Calculated properties

Compound & Symmetry & Case & Method & Remark & Result \\
\hline
MgTm$_6$S$_8$ & Fm-3m & (100) slab & r2SCAN meta-GGA & - & adsorption energy of whole H2 in r2SCAN -0.14 eV \\
AlMoCo$_2$ & Fm-3m & (111) slab & r2SCAN meta-GGA & - & work function 4.53 eV \\
SnTe$_3$ & P4/mmm & - & r2SCAN+rVV10 & - & shear modulus 14 GPa; Young's modulus 38 GPa \\
Al$_{16}$CdNi$_{31}$Hf$_{16}$ & I-43m & - & DFT (PBEsol) & - & density 9.81 g/cm³; energy above competing phases 34 meV/atom; states at Fermi level 0.73 per eV per atom \\
Ga$_4$Co$_3$La & P4/mmm & - & r2SCAN meta-GGA & - & shear modulus 39 GPa; Young's modulus 103 GPa \\
Cd$_2$Ca$_3$O$_5$ & R-3m & fluorine substitutional on oxygen & a hydrogen-like model (on r2SCAN+rVV10's band mass) & a hydrogen-like estimate & F's donor level below the conduction-band bottom, by HSE06 0.03 eV; defect's deepest level by HSE06, from the nearer band edge 0.03 eV \\
AgCuPd$_2$ & R-3m & (10-14) slab & r2SCAN+rVV10 & - & surface energy 1.62 J/m² \\
CaScHf3N5 & C2/m & - & DFT (PBEsol) & - & shear modulus 168 GPa; Young's modulus 404 GPa \\
Cd$_5$S$_5$HCl & Pmn2$_1$ & - & HSE06+D3 & - & energy of formation -0.73 eV per atom \\
W$_4$Pb$_3$CaO$_{16}$ & P-4 & - & r2SCAN meta-GGA & - & hole self-trapping energy 0.40 eV; depth of the self-trapped hole's level 1.06 eV \\
Ir$_2$W & P2$_1$/m & - & r2SCAN meta-GGA & - & spin polarisation of the current, negative for the minority spin 0.00 %; lowest plasma frequency of any direction 2.31 eV; highest plasma frequency of any direction 2.81 eV; resistivity times mean free path 26.9 10⁻¹⁶ Ω m²; resistivity times mean free path, along the best axis 24.0 10⁻¹⁶ Ω m²; resistivity times mean free path, along the worst axis 29.4 10⁻¹⁶ Ω m² \\
BaVO$_5$SeF & Pbca & - & r2SCAN meta-GGA & - & computed band gap 3.34 eV \\